Zr₃W₃Al₂C₄ (space group P3m1), niobium substituting for zirconium (site 2 of 3), 1 in every 12 substituted
functional: SevenNet-0 (machine-learned potential)
ΔE_sub: 0.3 eV